Simulation summary

| Formula | Symmetry | System | Theory | Calculated band gap [eV] | lab value |
|---|---|---|---|---|---|
| hexagonal FeOF | P63/mmc | - | r2SCAN+U | 2.9 | - |
| NbF | Cmmm | - | r²SCAN | 0.0 | - |
| monoclinic CdCs2Se3 | Cc | start: HSE06 | GW (G0W0@HSE06) | 3.4 | - |
| monoclinic Na3Si3N5 | P21 | - | HSE | 4.3 | - |
| rhombohedral C3H | R-3m | - | HSE | 4.8 | - |
| Li2GeIrO6 | Pnn2 | - | HSE | 1.9 | - |
| tetragonal Al3Li2AsS4 | I-4m2 | - | HSE | 2.8 | - |
| tetragonal CsGe | I41/acd | - | HSEsol | 1.4 | - |
| monoclinic MoPt2O7 | C2 | - | HSE | 1.2 | - |
| Cs36CrAg17Bi18 | P-1 | - | HSE | 1.1 | - |
| monoclinic ZrThSe2S2 | P21/m | - | r2SCAN+rVV10 | 1.3 | - |
| monoclinic Bi2Y3Na5O10 | C2/m | - | HSE | 3.4 | - |
| monoclinic SnHg2Cu2Se5 | P21 | - | r2SCAN+rVV10 | 0.0 | - |
| AsSe2 | C2 | - | G0W0 with spin-orbit coupling | 1.9 | - |
| orthorhombic Sc2Si5Sb3 | Cmcm | spin polarization neglected | r2SCAN+rVV10 | 0.0 | - |
| trigonal Mn3Na2SiO6 | P31m | - | HSE | 2.9 | - |
| monoclinic Ta2MgO5 | P2/c | - | r²SCAN | 0.5 | - |
| TiP2S6 | Fdd2 | - | r2SCANh | 2.3 | - |
| rhombohedral BaGe2NbN5 | R3m | - | r²SCAN | 1.1 | - |
| cubic Bi2O3 | I213 | - | r2SCANh | 2.8 | Bi2O3 (phase not stated): band gap = 2.8 eV (n-type electrode) |
| tetragonal V2Ti2La3Sr2N10 | I4/mmm | - | r²SCAN | 0.0 | - |
| rhombohedral TcCoO3 | R-3 | - | r²SCAN | 0.9 | - |
| hexagonal NiScSi | P-62m | - | r²SCAN | 0.0 | - |
| LiCu5Al6Te12 | C2 | - | r²SCAN | 1.8 | - |